(2×1)-reconstructed Ge(100) surface with each dimer atom capped by a single F, etch step (*Ge)2GeF2 + H(g) → (*Ge)GeHF2 + *Ge• (H• breaking the Ge-Ge back bond; once the site has reacted with 1 F2), 1.28 nm² cell by RPBE//r2SCAN+rVV10 (remark: not checked against measurements) => energy of the product state with respect to the non-interacting reactants -1.26 eV, reaction energy from separated reactants to product at the most favorable site found -1.40 eV
amorphous Al2O3 with 7.2 OH per nm², Ta atom (bonded to 5 N, and to O of the surface) of intact adsorbed Ta(NMe2)5, coverage 0.45 per nm² by r2SCAN on r2SCAN+rVV10 geometries (remark: one small patch, and a learned potential made the glass; the surface is metastable, as it has a lower form; partly dissociated, with a bond stretched by over 18%; at best metastable, as a reacted form is lower; a bond of the surface opens) => ground-state partial charge on Ta from Bader analysis 2.65 e, final-state Bader charge of Ta, including the core-hole charge 2.36 e, Bader electrons gained by the adsorbate upon core-hole creation (overestimates the charge transfer) 0.15
rearranged form of fluorinated β-Ga2O3(010), with terminal F and bridging F, recoil ejection of F from the surface, kick along the outward normal to the F atom, which has 2 F-Ga bonds to the surface and lies 0.31 Å below the highest atom, 1.37 nm² cell at 0 K, one trajectory after a recoil of 6.866 eV by r2SCAN molecular dynamics => maximum force opposing ejection of the F atom 3.84 eV/Å, height of the F atom above its initial position when the force peaks 0.80 angstrom, emission angle with respect to the normal at the moment the fluorine escapes the surface 6 °, in-plane kinetic energy of F on leaving the surface 0.01 eV, Ek(slab) when the F gets clear of the surface 0.09 eV, greatest atomic displacement in the substrate at the instant the recoiling F escapes 0.20 angstrom
freestanding (0001)-oriented film of wurtzite AlN (P63mc, 7 cation layers thick), 2×2 cell, with 3 × (OH⁻ added on the positive face and H⁺ added on the negative face), doped with 1 In for Al per 33 Å² cell, dopants in the outermost cation layer at the polarization's negative face by r2SCAN+rVV10 (remark: not checked against measurements) => effective coordination number averaged over In sites 4.0, mean In bond distance 2.071 angstrom, mean net atomic charge of In from Bader analysis 1.55 e, avg. bond-vector change (far from dopants) 0.00 angstrom
cubic Y2O3 (No. 206), Sn_{Y} defect, charge -2, spin 1/2, on the Y site with 6 O at a mean 2.28 Å, about C3 symmetry, nucleus: Y with 6 O at 2.21 to 2.36 Å, 3.56 Å from the atom with the most spin, mean of 3 alike by HSE (remark: this charge is never the stable one; the isotropic part lacks core polarization) => ⁸⁹Y isotropic hyperfine coupling constant -5.33 MHz, anisotropic ⁸⁹Y hyperfine parameter b (A∥ = a + 2b) -1.50 MHz
amorphous Ga-Zn-O with Ga:Zn = 1:1, O atom (neighbours Ga at 1.85 Å (which has 4 O), Ga at 1.86 Å (5 O), Zn at 2.00 Å (4 O); 1.65 Å from the defect) at an O vacancy (charge +2; the missing O was bonded to 2 Ga and 1 Zn; nearest metals Zn at 1.8 Å, Ga at 2.0 Å, Ga at 2.4 Å, Ga at 3.0 Å and Zn at 3.2 Å), 1 eV broadening, energy scale calibrated to ZnO's measured peak by r2SCAN with half a core hole (remark: such values missed their lab check; a learned potential made the glass) => O K-edge absorption threshold (taken at a cross-section of 0.25 Mb) 532.53 eV, O K-edge absorption centroid position in the 528–548 eV window 539.20 eV, O K-edge XAS peak position (1st of 3 peaks) 534.4 eV, absorption peak position E_peak at the O K edge (peak 2 of 3) 536.9 eV, O K-edge XAS peak energy E_peak (3rd of 3) 539.6 eV
1L In2Se2Te (α-In2Se3 prototype, bottom→top Se-In-Se-In-Te), the polar form is the one with its fourfold metal below, uniform polarization reversal at fixed lattice by HSE06 on r2SCAN+rVV10 geometries (remark: not checked against measurements; not at this method's own saddle) => polar-to-reversed switching barrier 122.17 meV per 5-atom cell
OH-terminated α-cristobalite SiO2(101) with 4.9 single Si-OH groups per nm², band of the O-H stretch of weakly hydrogen-bonded OH bonded to Si (the lower in wavenumber of 2 such; 3 modes per cell) at the reacting site before the step O-H* + Si(nPr)(OMe)3 → O-Si(OMe)3* + C3H8, 1.6 nm² cell by rev-vdW-DF2 (remark: such values missed their lab check in r2SCAN+rVV10) => intensity-weighted band centre (harmonic) 3539 cm-1
AlN, Zr_{Al}–S_{N}, charge -1, spin 1/2, about C1 symmetry, nucleus: S with 3 Al at 2.18 to 2.19 Å and 1 Zr at 2.42 Å, part of the defect, 2.42 Å from the atom with the most spin by DD-PBE0 on HSE06 geometries (remark: the ground state is unsure) => ³³S nuclear quadrupole coupling constant 3.91 MHz, ∫(ρ↑ − ρ↓) dV over the atom's Voronoi cell 0.062 electrons
uncovered (111) face of copper, C atom (bonded to H and C, and to 3 Cu of the surface; one of 2 alike) of intact adsorbed C2H2, coverage 1.14 per nm² by PBEsol ΔSCF on r2SCAN+rVV10 geometries (remark: not checked against measurements) => C 1s CLS (ref. C bonded to H and C in gaseous C2H2, work function of the adsorbate-free surface added) -2.74 eV
interstitial O in the subsurface region of the N-terminated ε-TaN (10-11) surface, the most weakly bound atom of an adsorbed layer of 4.8 O atoms/nm² (4 per cell), with the others left on the surface, most stable site 2.15 to 4.3 Å deep by rev-vdW-DF2 (remark: this method missed its lab check on pure metals) => energy with respect to surface-adsorbed O 1.16 eV
gaseous Ga(allyl), name: (allyl)gallium by binary-encounter-Bethe (BEB) theory on G0W0 levels//ωB97X-D3(BJ) (remark: not checked against measurements) => total electron impact ionisation cross-section at 8 eV 0.0213 Å², total electron impact ionisation cross-section at 10 eV 0.703 Å², total electron impact ionisation cross-section at 12 eV 1.55 Å², total electron impact ionisation cross-section at 15 eV 3.00 Å², total electron impact ionisation cross-section at 20 eV 5.60 Å², total electron impact ionisation cross-section at 30 eV 9.08 Å²
a single Sn adatom on bare MgO(100) by GGA-PBEsol (remark: the same calculation in r2SCAN+rVV10 missed its lab check on metal adatoms) => adatom adsorption energy E_ads (gas-phase atom as zero, negative if bound) -1.396 eV
BN in the cubic F-43m structure with 6.25% of the N atoms replaced by Se (5.3×10²¹ cm⁻³), periodic array of neutral dopants, at the undoped r2SCAN lattice, no spin-orbit coupling by LAK on r2SCAN geometries (remark: not checked against measurements) => avg. energy of the Se d level in the CB (vs. VBM) 8.16 eV, lower edge of the Se d level in the conduction band relative to the VBM 7.98 eV, maximum energy of the Se d band within the conduction band (VBM = 0) 8.43 eV, electron filling of the selenium d level resonant with the conduction band 0.0 %, Se-projected weight of the Se d resonance in the conduction band 32 %
amorphous mixed oxide of indium, gallium and zinc in the atomic proportions 1:3:6, O atom (bonded to 1 In, 2 Ga and 1 Zn; 2.99 Å from the defect) at an O vacancy with one H 2.9 Å away (charge -1; as H on metal; the missing O was bonded to 1 Ga and 2 Zn; the metals nearest to the vacant site are Ga at 1.5 Å, Zn at 1.7 Å, Zn at 1.8 Å, Zn at 2.7 Å and Ga at 3.3 Å) by r²SCAN (remark: such values missed their lab check; a learned potential made the glass; metals trap two of the electrons, and in HSE06 such forms are almost never as stable as charge +1) => C_Q (e²qQ/h) of ¹⁷O 3.71 MHz, asymmetry parameter η of the electric field gradient tensor 0.66
IrO2 (No. 136), interstitial titanium (Ti_{i}) diffusion by r²SCAN (remark: not checked against measurements; a structure wasn't relaxed in its final electronic state) => diffusion barrier along [001] 0.08 eV, Em (3D) 1.58 eV, highest saddle-point energy along the Ti diffusion path relative to bulk Ti -2.08 eV